SrPbHfTiO6 (space group I-4, tetragonal) by SevenNet-0 (machine-learned potential) (remark: doubtful: the cell and its end members may not have kept one structure) => ΔH_mix relative to Sr2HfTiO6 (I4/m) and Pb2HfTiO6 (I4/m) -1.050 meV per atom